Computed values

crystal, symmetry, case, theory, remark, result
gamma-SrRh₂As₂ (101), -, film 11.4 angstroms in thickness, r²SCAN+SOC, -, electronic density of states near the Fermi level (within about 0.2 eV) 0.402 states/eV per atom
Ba₂Au₅Ag₅, Pmmm, "neutral Ba vacancy (next to 12 Ag and 6 Au), 24-atom supercell", DFT-r2SCAN, -, mean outward relaxation of the nearest neighbours around the defect -0.039 angstrom; greatest distance moved by any host atom 0.155 angstrom
HfTaS₂Se₂, P2/m, -, r²SCAN+rVV10, -, electronic density of states near the Fermi level (within about 0.2 eV) 0.332 states/eV per atom
NbCo2Cu, Fm-3m, "(110) surface, 10.2 Å film", DFT-r2SCAN, -, mean NN distance 2.446 angstrom; slab thickness between the outermost nuclei 8.438 angstrom; smallest interatomic separation 2.395 angstrom
Ca₃PdZn₈, C2/m, -, DFT-HSE06, doubtful: it includes the strain energy of another functional's geometry, ΔE_f -0.34 eV/atom
CdZn₃S₃Te (010), Cm, film 9.9 angstroms in thickness, DFT-HSE06, -, electron affinity χ 3.39 eV
NaLi2Lu3Rh3Sb3, Imm2, -, PBE0+SOC, -, mixing enthalpy with respect to F-43m LiLuRhSb and F-43m NaLuRhSb 5.540 meV atom⁻¹
NiAs-type AlP, -, -, SCAN+rVV10, -, electronic density of states near the Fermi level (within about 0.4 eV) 0.153 states/eV per atom
PdBiS, P2₁3, "neutral Pd vacancy, 24-atom supercell", DFT-r2SCAN, -, mean outward relaxation of the nearest neighbours around the defect -0.036 angstrom; greatest distance moved by any host atom 0.133 angstrom
MgCdZnTe₃ (010), Cm, film 6.7 angstroms in thickness, DFT-r2SCAN, -, γ_surf 0.33 J m-2
CsRhSe2, P-3m1, -, DFT-PBEsol, -, lowest optical phonon frequency at Γ (imaginary shown as negative) 55.19 1/cm
La₃Au₃Sb₄, I-43d, "Bi substituting for Sb, 1 of 16 replaced", DFT-r2SCAN, -, substitutional energy 0.37 eV
RhCo2Ni, P3m1, "(11-20) surface, 3.8 Å film", DFT-PBEsol, -, electronic density of states near the Fermi level (within about 0.2 eV) 1.410 states/eV per atom; spin polarization near the Fermi level -52.26 %; maximum spin magnetic moment on a single atom 1.992 μ_B
YbPdZn (001), Pnma, film 11.7 angstroms in thickness, DFT-r2SCAN, -, γ_surf 1.22 J m-2
CaLa₂Bi₉, P4/mmm, -, DFT-r2SCAN, -, electronic density of states near the Fermi level (within about 0.4 eV) 0.538 states/eV per atom
Rh₅Ge₂Si (100), Pbam, film 8.1 angstroms in thickness, HISS, -, WF 4.62 eV